DFT results

| crystal | functional | remark | relative stability of substitutional Sn (energy above the lowest-energy Sn state there) [eV] | relative energy of the substitutional Sn–vacancy pair on Rh sites, referenced to the most stable Sn state there [eV] |
|---|---|---|---|---|
| bulk diffusion of Sn in Rh | RPBE | the same calculation in r2SCAN missed its lab check | 0.00 | 1.39 |